PET-OMAD-S (machine-learned potential) gives TiTaMo₂ (space group Cmcm) a volume of 15.8 Å3/atom.
PBEsol predicts that SrScPt₂Zn (space group I4̄m2) has a B0 of 94 GPa.
BEEF-vdW gives the (100) facet of ScRu₄Sn₆ (space group I4̄2m) (10.2 Å film) an electronic DOS in a window of about ±0.2 eV centered on the Fermi energy of 0.655 states/eV per atom.
r2SCAN gives the (010) facet of YScInN₃ (space group Pmmn) (9.4 Å film) a CBM depth below vacuum of 2.30 eV.
PBEsol gives the Ag_Zn defect in ordered ZnSnP₀.₅As₁.₅ (space group C2) (1 in 12) a theoretical ε(lowest unoccupied) − ε(highest occupied) of 0.000 eV.
PBEsol+D3(BJ) gives Ca2PF (space group Pmmn) (remark: doubtful: it includes the strain energy of another functional's geometry) an E_form of -2.22 eV/atom.
PBEsol predicts that a (100) thin film of TbIr₂Ge₂ (about 8 Å thick, with Rh for the outermost Ir) has an E_vac − EF of 4.26 eV.
HSE06 gives A15 W an electronic DOS in a window of about ±0.4 eV centered on the Fermi energy of 0.270 states/eV per atom.
SevenNet-l3i5 (machine-learned potential) predicts that the Al_Ga× defect in GaAl₂N₃ (space group P4/nmm) (48-atom cell, from the pure elements) has a ΔEf of -2.62 eV.
PBEsol predicts that the V_Se× defect in ordered Rb₂Se₀.₅Te₀.₅ (space group R3̄m) (24-atom cell) has a theoretical largest Eg near the Fermi energy of 1.207 eV and a theoretical ε(lowest unoccupied) − ε(highest occupied) of 0.490 eV.
PET-OMat-S (machine-learned potential) predicts that InAl₂GaBP₅ (space group Cm) has a polycrystalline shear modulus in the Voigt-Reuss-Hill approximation of 43.05 GPa, a VRH-averaged elastic modulus E of 109.5 GPa, a highest Gamma-point phonon wavenumber of the calculated cell of 697.2 cm^-1, an energy relative to the composition-weighted average of InGa₃BP₅ and InAl₃BP₅ in their R3m forms of 1.528 meV per atom, a Poisson's ratio (Voigt–Reuss–Hill average) of 0.272 and a Vickers hardness (empirical model) of 6.500 GPa.
PET-OMat-S (machine-learned potential) predicts that SrCo₂Sb₂ (space group I4/mmm) (remark: without LO-TO splitting) has a highest phonon wavenumber at q = 0 (without LO–TO splitting) of 231 cm^-1.